DFT results

[r2SCAN] CsS₃Ta (P6₃/mmc, No. 194): theoretical density = 4.82 g/cm^3, energy above the lowest-energy combination of other phases = 48 meV/atom, E_coh = 4.83 eV/atom, DOS(EF) = 0.26 per eV per atom
[r2SCAN+rVV10] CaB2C6 (P6/mmm): theoretical density = 2.17 g/cm^3, energy above the lowest-energy combination of other phases = 38 meV/atom, E_coh = 6.99 eV/atom, DOS(EF) = 0.04 per eV per atom
[r2SCAN] Ag2NiO2 (C2/m): formation energy per atom = -0.6 eV/atom
[r2SCAN+rVV10] I₅KSn₂ (I4/mcm, No. 140): conduction-band density of states effective mass = 0.85 m_0, lightest principal electron mass = 0.21 m_0, CB to CB+1 separation ΔE at the CBM k-point = 0.64 eV, DOS effective mass md* for holes = 4.80 m_0, effective hole mass mh* along the direction of smallest mass = 1.42 m_0, maximum eigenvalue of the hole effective-mass tensor = 2.50 m_0
[r2SCAN+rVV10] NO₂Ti₂ (P3̄m1, No. 164): theoretical density = 4.50 g/cm^3, energy above the lowest-energy combination of other phases = 142 meV/atom, E_coh = 6.76 eV/atom, DOS(EF) = 0.45 per eV per atom
[r2SCAN] AsCa₃H₃ (Pm3̄m, No. 221): volume per atom = 24 Å^3/atom
[r2SCAN+rVV10] Ag₃ITe (Pc, No. 7): volume per atom = 26 Å^3/atom
[r2SCAN] Cl₄NaTl₃ (Pm3̄m, No. 221): calculated direct gap Eg^dir = 2.52 eV